Calculated properties

With DFT-r2SCAN, we obtain for SrRh2O4 (space group I41) a DOS at the Fermi level of 0.32 per eV per atom and a Sommerfeld constant without mass enhancement of 5.32 mJ/(mol K²). With DFT-r2SCAN, we obtain for monoclinic Cu2SiS3 (remark: signs depend on the cell's orientation) a r51^ion of -0.47 pm/V. With DFT-r2SCAN, we obtain for amorphous Sc0.7Ge0.3O1.65 on GaN (remark: a learned potential made the glass) a dielectric layer mass density of 3.857 g/cm³ and a relative permittivity of the insulating film at optical frequencies of 3.718. With r2SCAN+rVV10, we obtain for C15H13N5O (space group P-1) a Bader partial charge averaged over H sites of 0.11 e. With r2SCAN+SOC, we obtain for Sr8Cu3In4N5 (space group Immm) (remark: The undoped crystal's own electrons and holes change the coefficient by 10 μV/K or more up to 10²⁰ per cm³ at 300 K, up to 10²¹ at 600 K and up to 10²¹ at 900 K, and the second set's often at heavier doping and lower temperature too. Those values, of which some even have their sign reversed, hang on the overlap, and on giving electrons and holes the same relaxation time. r2SCAN can close a real gap) a Seebeck coefficient along a at zero doping and T = 300 K of -13 μV/K, a Seebeck coefficient along a at zero doping and T = 600 K of -5 μV/K, a Seebeck coefficient along a at zero doping and T = 900 K of 7 μV/K and a thermoelectric power of the undoped crystal parallel to the b axis at 900 K of 20 μV/K. With DFT-HSE06, we obtain for BaCdIO6 (space group P312) a magnitude of the largest O magnetic moment within atomic spheres of 0.29 Bohr magnetons. Calculations on Rb2NaAmI6 (space group R-3m) with r2SCAN+rVV10 shifted to the HSE06 gap yield an optical absorption coefficient for vertical transitions at a wavelength of 589 nm of 10 per μm. With r2SCAN+SOC, we obtain for BaSn2O3 (space group C2/c) a S (undoped, highest-σ direction, 600 K) of 860 μV/K, a 600 K undoped thermopower along the axis of second-highest σ of -899 μV/K and an intrinsic thermopower along the third most conductive direction at 600 K of -437 μV/K. With r2SCAN+SOC, we obtain for Y3Ni7Rh2 (space group R-3m) a magnetocrystalline anisotropy constant of 1.00 MJ/m³ and a magnetocrystalline energy of 0.14 meV per magnetic atom. With r2SCAN+SOC, we obtain for Nb5W4Fe (space group P4/mmm) a magnetocrystalline anisotropy constant of 0.65 MJ/m³ and a magnetocrystalline energy of 0.67 meV per magnetic atom. With DFT-r2SCAN, we obtain for the 197Au Mössbauer spectrum of Rb2K4AuO (space group P1) a quadrupole splitting (QS) at the Au site of 0.27 mm/s, an Au-site Vzz of 2.38 ×10²¹ V/m² and an EFG asymmetry parameter η at the Au site of 0.60. Calculations on Sc2MnGe2 (space group P4/mbm) with r2SCAN+SOC yield a magnetocrystalline anisotropy constant of 0.34 MJ/m³ and a magnetocrystalline energy of 0.19 meV per magnetic atom. Calculations on YHfIrO6 (space group P-31c) with DFT-r2SCAN yield a TCW of 17 K. Calculations on rhombohedral V2O3 with r2SCAN0 yield a formation energy of -3.12 eV per atom. When it is measured, the formation enthalpy is -290 kcal/mol (298 K). With DFT-r2SCAN, we obtain for Sc2AuGa (space group P4/mmm) a magnitude of e²qQ/h at the Au site of 20.9 MHz and a highest zero-field quadrupole resonance frequency of the Au nuclei of 10.5 MHz. With r2SCAN with HSE06 band edges, we obtain for a Zr interstitial in orthorhombic-I ZrO2 (space group Pbca) (under the most favorable growth conditions for the defect) (remark: further charges may be stable) a ΔEf(q = +2) with the Fermi energy at the VBM of -2.31 eV. Calculations on TiVIr2 (space group Cmcm) with r2SCAN+SOC yield a V orbital moment for magnetization along [0 −0.97 1] of 0.005 Bohr magnetons and an Ir orbital moment for magnetization along [0 −0.97 1] of 0.006 Bohr magnetons. With r2SCAN+rVV10 and r2SCAN, we obtain for ZnGaAlTe3Se (space group P1) a polaron-renormalised hole mass of 0.56 m_0. Calculations on MnGeO3 (space group Pmma) with r2SCAN+U yield a total magnetic moment per atom of 0.00 μ_B/atom. Calculations on the 193Ir Mössbauer spectrum of Fe2IrPt5 (space group Pbam) with DFT-r2SCAN yield a quadrupole splitting (QS) at the Ir site of -0.91 mm/s, an Ir-site Vzz of -5.84 ×10²¹ V/m² and an EFG asymmetry parameter η at the Ir site of 0.20. Calculations on Rb2KHg3F12 (space group P-1) with DFT-HSE06 yield a theoretical band gap of 1.47 eV. Calculations on interstitial Br in Ba2(BO3)Br (space group P-3m1) (in the growth that favours it most) with r2SCAN with HSE06 band edges (remark: further charges may be stable) yield a defect formation energy at mid-gap of -0.47 eV. Calculations on the 193Ir Mössbauer spectrum of Zr4IrPt (space group P4/mcc) with DFT-r2SCAN yield a quadrupole splitting (QS) at the Ir site of -3.60 mm/s, an Ir-site Vzz of -23.3 ×10²¹ V/m² and an EFG asymmetry parameter η at the Ir site of 0.00. Calculations on Na2SmBiS4 (space group P2/m) with DFT-HSE06 (remark: 4f levels left out) yield a theoretical E_gap with SO coupling of 2.17 eV and a theoretical min. direct gap (incl. SOC) of 2.36 eV.